{"compound": "Ir", "space_group": "Fm-3m", "system": "free-standing 1.09 nm thick (110) film, 8 atomic layers, 300 K, current along [1-10]", "method": "PBEsol + non-self-consistent spin-orbit coupling on rescaled r²SCAN geometries", "remark": "not checked against measurements; a lower magnetic state may have been missed; functionals differ widely on its moments", "ballistic electrical conductance per unit width with a rigid -0.2 eV shift of the Fermi level [G₀/nm]": 17.0, "ballistic electrical conductance per unit width with a rigid -0.1 eV shift of the Fermi level [G₀/nm]": 18.3, "ballistic electrical conductance per unit width with a rigid +0.1 eV shift of the Fermi level [G₀/nm]": 20.0, "ballistic electrical conductance per unit width with a rigid +0.2 eV shift of the Fermi level [G₀/nm]": 20.3}
{"compound": "MoP", "space_group": "P-6m2", "system": "free-standing 1.75 nm thick (0001) film, 11 atomic layers, both faces Mo-terminated, with 5.5 N atoms/nm² adsorbed in an ordered layer on the top face, 300 K, current along [11-20]", "method": "PBEsol + non-self-consistent spin-orbit coupling on rescaled r²SCAN geometries", "remark": "not checked against measurements", "ballistic electrical conductance per unit width with a rigid -0.2 eV shift of the Fermi level [G₀/nm]": 10.4, "ballistic electrical conductance per unit width with a rigid -0.1 eV shift of the Fermi level [G₀/nm]": 10.6, "ballistic electrical conductance per unit width with a rigid +0.1 eV shift of the Fermi level [G₀/nm]": 9.99, "ballistic electrical conductance per unit width with a rigid +0.2 eV shift of the Fermi level [G₀/nm]": 9.74}
{"compound": "IrAl", "space_group": "Pm-3m", "system": "free-standing 1.05 nm thick (100) film, 7 atomic layers, both faces Al-terminated, 300 K, current along [010]", "method": "DFT-r2SCAN", "remark": "not checked against measurements; magnetic here, unlike the bulk, perhaps spuriously", "ballistic electrical conductance per unit transverse length [G₀/nm]": 6.04, "ballistic conductance normalised to cross-sectional area [×10¹⁵ S/m²]": 0.446, "Sharvin conductance per unit area relative to the bulk value": 1.38, "electrical conductivity normalized to the bulk value for the same constant relaxation time": 1.15, "relative contribution of the majority spin channel to the total ballistic conductance [%]": 75}
{"compound": "Os", "space_group": "P63/mmc", "system": "free-standing 0.47 nm thick (10-10) film, 4 atomic layers, both faces Os-terminated and cut 0.79 Å above the next layer, 300 K, current along [0001]", "method": "RPBE on rescaled r²SCAN geometries", "remark": "not checked against measurements", "ballistic electrical conductance per unit transverse length [G₀/nm]": 9.82, "ballistic conductance normalised to cross-sectional area [×10¹⁵ S/m²]": 1.59, "Sharvin conductance per unit area relative to the bulk value": 1.12, "electrical conductivity normalized to the bulk value for the same constant relaxation time": 0.752}